Computed values

* non-crystalline InGaZnO$_4$ formed by cooling at 270 kelvin per picosecond, Ga atom (bonded to 4 O; 3.81 Å from the defect) at an O vacancy holding one H (charge +1; as H on metal; the missing O was bonded to 2 In and 2 Ga; nearest metals Ga at 1.8 Å, In at 2.1 Å, Ga at 2.3 Å, In at 2.5 Å and In at 3.6 Å): r²SCAN (remark: such values missed their lab check; a learned potential made the glass) ⁷¹Ga C_Q 19.1 MHz, quadrupole asymmetry parameter η 0.46
* amorphous SiO$_2$ with 1.4 × 10¹⁴ free OH groups/cm², etch step (*O)3Si(OH) + HF(g) + H2O(g) → (*O)3SiF + H2O(g) + H2O(g) (HF replacing OH, with H2O as the proton's relay), reacting Si initially has O nearest neighbors at 1.62, 1.64, 1.64 and 1.66 Å and loses its bond to the one at 1.62 Å, 1.45 nm² cell: r2SCAN+rVV10 (remark: one patch of a glass that a learned potential made; one site of one small amorphous model; other bonds change too; the surface is metastable, as it has a lower form) final-state length of the newly formed Si–F bond 1.58 angstrom
* CoSi$_2$(111) (Si/Co/Si top trilayer, no adsorbates), etch step Cl2(g) → 2 Cl (each on 1 Co and 1 Si) (Cl2 breaking its Cl-Cl bond), in-plane supercell area: 1.10 nm2: rev-vdW-DF2//r2SCAN+rVV10 (remark: not checked against measurements) ΔE$_{ads}$ before reaction (negative if bound) -0.22 eV, ΔE$_{rxn}$ (separated reactants → product) -3.72 eV
* fluorinated β-phase Ga$_2$O$_3$(010) with 11.6 F per square nanometre, ligand transfer F* + Hhfac → hfac* + HF, which hands hfac to a top Ga atom (originally bonded to 3 F and 2 O), in-plane supercell area: 1.37 nm2: ωB97M-V//r2SCAN+rVV10 (remark: r2SCAN+rVV10 missed its lab check on barriers; a lower path may exist; the surface is metastable, as it has a lower form) energy barrier from the adsorbed state 0.75 eV, transition-state energy vs. reactants at infinite separation -0.68 eV, transition-state energy relative to the adsorbed products 0.67 eV, maximum energy climb along the path through desorption, from any state to a later one 0.86 eV
* sapphire (aluminium oxide), Y$_{\mathrm{Al}}$: DD-RSH-CAM nearest-neighbour distance d$_{NN}$ of Y (neighbour: O), charge +2 2.00 angstrom, displacement of Y from the lattice site in charge state +2 0.51 angstrom, nearest-neighbour distance d$_{NN}$ of Y (neighbour: O), charge +1 2.07 angstrom, displacement of Y from the lattice site in charge state +1 0.33 angstrom, nearest-neighbour distance d$_{NN}$ of Y (neighbour: O), charge 0 2.06 angstrom, displacement of Y from the lattice site in charge state 0 0.30 angstrom
* the reaction Ti(N(CH3)2)2(NH2)Cl* → Ti(N(CH3)2)2Cl* + NH2* on N/Ti-terminated TiN(100): harmonic transition-state theory on RPBE//rev-vdW-DF2 log10 k$_{fwd}$ (s⁻¹) at 200 °C -1.3, log10 k$_{fwd}$ (s⁻¹) at 300 °C 1.4, log10 k$_{fwd}$ (s⁻¹) at 400 °C 3.3, log10 of the reverse rate constant in s⁻¹ at 300 °C, per site at unit coverages 8.2
* the gas-phase reaction InMe2Cl + HF → InMeFCl + CH4: PBE0-D3(BJ) (remark: not checked against measurements; the barrier from the reactants' complex may be much higher) Δ‡H (one step, 298 K, from separated reactants) 22.8 kJ/mol, activation entropy at 298 K and 1 bar for a single step, relative to separated reactants -131 J/(mol K)
* 2×1-reconstructed Si(100) slab with both atoms of every dimer singly Cl-terminated, O atom (bonded to 2 Si of the surface) of reacted H2O2 (split into H2O (with no bond to the surface) and O (on Si)), 0.85 nm⁻² coverage: r2SCAN on r2SCAN+rVV10 geometries (remark: other products may be lower) ground-state partial charge on O from Bader analysis -1.62 e, net Bader charge of the core-ionized oxygen atom, core-hole charge included -0.95 e, increase in the adsorbate's Bader electron population with the core hole (an overestimate of the charge transfer) 0.32
* gaseous trimethoxy(propyl)silane (Si(nPr)(OMe)3), Si atom (bonded to 3 O and C), isolated molecule: HSE06 ΔSCF on r2SCAN+rVV10 geometries Si 2p3/2 binding energy (referenced to the vacuum level, calibrated to one measured line) 107.17 eV, Si 2p3/2 chemical shift referenced to the silicon atom bonded to 4 H in the free SiH$_4$ molecule 0.07 eV
* β-Si$_3$N$_4$(0001) terminated with 6.0 NH$_2$ and 6.0 NH groups per nm², reaction N-Hf(NMe2)3* + NH3 + NH3 → N-Hf(NH2)(NMe2)2* + HNMe2 + NH3 (co-reactant's ligand exchange; following N-H* + Hf(NMe2)4 → N-Hf(NMe2)3* + HNMe2; the grafted Hf is bonded to one NH and one NH2 of the surface), 1.50 nm² simulation cell: HSE06-D3(BJ)//r2SCAN+rVV10 (remark: r2SCAN+rVV10 missed its lab check on barriers) energy barrier measured from the adsorbed state 1.16 eV, saddle-point energy relative to the separated reactants 0.07 eV, energy barrier of the reverse surface reaction, from adsorbed products 0.55 eV, overall barrier height, largest energy difference between any state and a later, higher one, counting desorption 1.19 eV
* reaction AlH(N(CH3)2)2* → Al(N(CH3)2)2* + H* on Al-terminated θ-CuAl2(001): harmonic transition-state theory on optB88-vdW//rev-vdW-DF2 (remark: the same calculation in rev-vdW-DF2 missed its lab check on barriers) log10 k$_{fwd}$ (s⁻¹) at 200 °C 6.1, log10 k$_{fwd}$ (s⁻¹) at 300 °C 7.5, log10 k$_{fwd}$ (s⁻¹) at 400 °C 8.6, log10 of the reverse rate constant in s⁻¹ at 300 °C, per site at unit coverages 9.8, log10 of the fraction of gas-phase collisions with the surface that lead to reaction at 300 °C 0.0
* HfO$_2$/SiO$_2$ on a (001)-oriented silicon substrate, Si dangling bond (backed by two Si and one O) with added OH (charge 0; 0.2 Å into the amorphous SiO2 from the Si/SiO2 interface at the channel's upper face; nearest its centre are O at 0.5 Å, H at 1.0 Å and Si at 1.3 Å) in a stack: PBEsol on HSE06 geometries (remark: atoms' shifts narrowly missed their lab check; one small model of the interface) defect-induced Si 2p BE shift in the initial-state approximation (one atom, 1.3 Å from the defect center) 0.36 eV, defect-induced O 1s BE shift in the initial-state approximation (one atom, 2.4 Å from the defect center) 0.03 eV, defect-induced O 1s BE shift in the initial-state approximation (one atom, 2.6 Å from the defect center) 0.20 eV, defect-induced O 1s BE shift in the initial-state approximation (one atom, 2.9 Å from the defect center) -0.03 eV, defect-induced Si 2p BE shift in the initial-state approximation (one atom, 2.9 Å from the defect center) -0.07 eV, defect-induced Si 2p BE shift in the initial-state approximation (one atom, 3.0 Å from the defect center) -0.10 eV
* dissociation of adsorbed HI into H* and I* on Mo(110) at an I precoverage of 6.2 nm⁻², periodic surface cell of 1.12 square nanometres: optB88-vdW//rev-vdW-DF2 (remark: the same calculation in rev-vdW-DF2 missed its lab check on clean surfaces' barriers; the clean surface's value is doubtful) change in apparent activation energy relative to the clean surface, both measured from the gas phase 0.69 eV
* bare monoclinic HfO$_2$($\bar{1}$11) slab, one impact of a neutral 15 eV Ar atom, incident along the normal, on a line that passes 0.80 Å from O 1.2 Å below the top and 1.59 Å from Hf 1.2 Å below the top, slab at 0 K: r2SCAN molecular dynamics (remark: not checked against measurements; one trajectory, not a mean) number of ruptured substrate bonds in the final configuration 0.00
* gaseous EtPO3H2, name: ethylphosphonic acid: r2SCAN-D4//ωB97X-D3(BJ) (remark: this method's mean absolute error is over its lab check's limit) IE_v 10.39 eV
* porous organosilicate glass (SiCOH) with two methyl groups to three Si (modelled as Si27C18O45H54), reaction Si-O + HBr → Si-Br + H-O of one molecule with one Si-O bond, at one 1.61 Å bond picked as typical, with the attacked Si bonded to 4 O, and the leaving O to 2 Si at an angle of 143° to the bond: transition-state theory on r2SCAN+rVV10 (remark: not checked against measurements; the glass is a bond-switching model; the highest of 2 saddles; no tunnelling or back reaction) decadic logarithm of the kinetic prefactor in s⁻¹ with the zero-point vibrational term at 25 °C 10.9, log10 of the reaction rate constant k in s⁻¹ at 400 °C, starting from the molecular precursor state beside the bond -0.6, lg r at 400 °C (reaction frequency r per bond in s⁻¹, gas uptake equilibrated at 1 bar) -4.8, decadic logarithm of the kinetic prefactor in s⁻¹ with the zero-point vibrational term at 400 °C 11.7, log10 of the reaction rate constant k in s⁻¹ at 900 °C, starting from the molecular precursor state beside the bond 4.9, lg r at 900 °C (reaction frequency r per bond in s⁻¹, gas uptake equilibrated at 1 bar) -0.2